crystal; space group; functional; transverse speed of sound in a polycrystal [km/s]; elastic Debye temperature [K]
Hf5ZrN6O3; Cm; MACE-MPA-0+D3(BJ) (machine-learned potential); 2.820; 412.5
Ta2ScYO8; P2; MACE-MPA-0+D3(BJ) (machine-learned potential); 2.239; 325.7
GaAlIn2O6; R3; MACE-MPA-0+D3(BJ) (machine-learned potential); 3.586; 537.0
TiTaW2; Cmm2; LDA; 2.234; 297.3